{"formula": "Ca1 Ga2 In2", "sg": "I4/mmm", "xc": "DFT-r2SCAN", "remark": "metallic, and in good metals electrons carry most of the heat", "Pugh ratio (K/G)": 3.96, "longitudinal wave velocity [km/s]": 3.46, "vt [km/s]": 1.50, "mean sound speed [km/s]": 1.70, "Debye temp. [K]": 176, "κL,min [W m-1 K-1]": 0.44}
{"formula": "Ba4 Na1 O12 Sb3", "sg": "Im-3m", "xc": "DFT-r2SCAN", "Pugh ratio (K/G)": 1.52, "longitudinal wave velocity [km/s]": 5.85, "vt [km/s]": 3.47, "mean sound speed [km/s]": 3.84, "Debye temp. [K]": 471, "κL,min [W m-1 K-1]": 1.2}
{"formula": "Au3 Ca2 Pd1", "sg": "Pmm2", "xc": "DFT-r2SCAN", "remark": "metallic, and in good metals electrons carry most of the heat", "Pugh ratio (K/G)": 4.28, "longitudinal wave velocity [km/s]": 2.99, "vt [km/s]": 1.26, "mean sound speed [km/s]": 1.43, "Debye temp. [K]": 151, "κL,min [W m-1 K-1]": 0.39}
{"formula": "Ga-1212 (Sr2YCu2GaO7)", "xc": "DFT-r2SCAN", "Pugh ratio (K/G)": 1.97, "longitudinal wave velocity [km/s]": 6.11, "vt [km/s]": 3.36, "mean sound speed [km/s]": 3.75, "Debye temp. [K]": 475, "κL,min [W m-1 K-1]": 1.3}
{"formula": "Al4 Au4 Ca3", "sg": "I-43m", "xc": "DFT-r2SCAN", "remark": "metallic, and in good metals electrons carry most of the heat", "Pugh ratio (K/G)": 4.49, "longitudinal wave velocity [km/s]": 3.76, "vt [km/s]": 1.56, "mean sound speed [km/s]": 1.76, "Debye temp. [K]": 187, "κL,min [W m-1 K-1]": 0.49}
{"formula": "Ag1 Au2 In1 Sr1", "sg": "I-4m2", "xc": "DFT-r2SCAN", "remark": "metallic, and in good metals electrons carry most of the heat", "Pugh ratio (K/G)": 3.97, "longitudinal wave velocity [km/s]": 3.08, "vt [km/s]": 1.34, "mean sound speed [km/s]": 1.51, "Debye temp. [K]": 156, "κL,min [W m-1 K-1]": 0.39}